formula & space group & case & theory & remark & result \\
\hline
monoclinic zirconium(IV) oxide & - & Rh-on-Zr substitution, net spin 2 μB at charge +1 and 1 μB at charge 0 & HSE06 & such values missed their lab check & spectral width of the emission at T = 0 K (e⁻ capture, initial q = +1) 0.50 eV \\
single F-for-O substitution in an amorphous oxide with cation composition In:Ga:Zn = 1:3:2 & - & at an O site originally bonded to Ga at 1.82 Å, Ga at 1.88 Å, Zn at 1.94 Å & HSE06 & a learned potential made the glass; not checked against measurements; one site in one model & reaction energy for filling the oxygen vacancy with ½F$_2$ (charge state 0 → +1, Fermi level at the CBM, negative if favorable) -3.84 eV; reaction energy for filling the oxygen vacancy with ½F$_2$ (charge state +2 → +1, Fermi level at the CBM, negative if favorable) -5.17 eV \\
conversion of adsorbed CHCHCHCHC and adsorbed oxygen into adsorbed CHCHCCHC and adsorbed OH on Co(0001) & - & - & harmonic transition-state theory on optB88-vdW//rev-vdW-DF2 & the same calculation in rev-vdW-DF2 missed its lab check on barriers & log10 of the forward rate coefficient in s⁻¹ per surface site at 200 °C, for unit coverages of the reactants -0.8; log10 of the forward rate coefficient in s⁻¹ per surface site at 300 °C, for unit coverages of the reactants 1.6; log10 of the forward rate coefficient in s⁻¹ per surface site at 400 °C, for unit coverages of the reactants 3.4; log₁₀(k_−1/s⁻¹), reverse step, per site with θ = 1 for each reacting adsorbate, T = 300 °C 4.9 \\
amorphous Ta2O5 with 4.7 OH per nm², carrying the product of O-H* + Ru(dmbd)(CO)3 → O-Ru(CO)3(dmbd·H)* & - & H2 adsorbed, 1.27 nm² cell, gas at 10 Pa & transition-state theory on HSE06-D3(BJ)//r2SCAN+rVV10 & not checked against measurements; one patch of a glass that a learned potential made; the precursor's own reaction is doubtful; the slab has a lower form & common logarithm of the fraction of sites occupied by the intact molecule at equilibrium at 250 °C, disregarding reactions -7.0 \\
aqueous equilibrium [SiO(OH)3]⁻ + HF ⇌ [SiF(OH)4]⁻ & - & - & ωB97M-V/SMD//B3LYP-D4 with no outer waters & not checked against measurements, and ωB97M-V/SMD's mean absolute error on binding constants is 8.1 log units & log K$_{eq}$ at 25 °C 9.5; ΔG° of reaction at 25 °C -54.0 kJ mol⁻¹ \\
dissociative electron attachment to gas-phase WSCl$_2$ yielding S⁻ and WCl$_2$ & - & - & CCSD(T)//ωB97X-D3(BJ) & not checked against measurements; a ground state's spin is unsure & thermochemical threshold at 0 K 3.53 eV \\
amorphous SiO2 with 4.1 OH per nm² & - & C atom (in a molecule with no bond to the surface; bonded to 2 H and 2 C; one of 2 alike) of intact adsorbed BuPO3H2, coverage 0.69 per nm² & r2SCAN+rVV10 & one small patch, and a learned potential made the glass; the surface is metastable, as it has a lower form & minimum C–H bond length 1.09 Å; distance from C to its farthest bonded H neighbor 1.10 Å; r(C-C) 1.52 Å; height along the surface normal, measured from the adsorbate-free slab's topmost heavy atom 0.0 Å \\
beta-ZrF$_4$ (100) & - & ligand transfer F* + AlH(CH3)2 → H* + AlF(CH3)2, which hands H to a top Zr atom (originally bonded to 6 F), 1.54 nm² cell & r2SCAN+rVV10 & - & length of the H–Zr bond formed in the reaction, in the product geometry 1.83 Å \\
clean AlN(0001) with N adatoms & - & reaction 2 N (adatoms) → N2(g) (desorption of a group V dimer) at two adatoms in neighbouring hollows (bare N and bare N), not counting the cost of moving one adatom there from the 2×2 pattern, 1.00 nm² cell & rev-vdW-DF2//r2SCAN+rVV10 & not checked against measurements; its electronic state is in doubt; the products lie above the transition state; the saddle covers only part of the step & activation energy 3.04 eV \\
amorphous InGaZnO$_4$ & - & O atom (neighbours Ga at 1.87 Å (which has 4 O), Ga at 1.92 Å (4 O), In at 2.11 Å (5 O); 2.56 Å from the defect) at an O vacancy (charge +2; the missing O was bonded to 2 In and 2 Ga; nearest metals Ga at 2.2 Å, In at 2.3 Å, Ga at 2.3 Å, In at 2.7 Å and Zn at 3.0 Å), 1 eV broadening, energy scale calibrated to ZnO's measured peak & r2SCAN with a full core hole & such values missed their lab check; a learned potential made the glass; includes a lasting rearrangement of the glass & O K-edge onset energy (σ = 0.25 Mb) 531.84 eV; O K-edge XAS centroid (528–548 eV) 538.76 eV; O K-edge XAS peak position (1st of 4 peaks) 533.5 eV; E$_{peak}$ (O K-edge XAS, 2nd of 4 peaks) 538.1 eV; photon energy at the 3rd of 4 O K-edge absorption maxima 542.9 eV; O K-edge NEXAFS peak position (4th of 4) 545.9 eV \\
alpha-molybdenum(IV) telluride & - & Mg in an interstitial position, with the pure elements as reservoirs & r2SCAN+rVV10 with HSE06 band edges & a lower state may be missing; not checked against measurements & ΔH$_f$ (E$_F$ = E$_{VBM}$ + E$_g$/2) 0.41 eV; stable charge state q at midgap E$_F$ 2 e \\
diamond cubic Si & Fd-3m & Sb on Si's site next to a vacancy of Si, charge 0, spin 1/2, about Cs symmetry, nucleus: Si with 4 Si at 2.36 Å, 5.92 Å from the atom with the most spin & HSE06 & the ground state is unsure; the isotropic part lacks core polarization & weakest principal silicon-29 hyperfine coupling -9.16 MHz; intermediate-magnitude principal value of the ²⁹Si hyperfine tensor -9.54 MHz; ²⁹Si principal hyperfine coupling constant of largest magnitude -15.5 MHz \\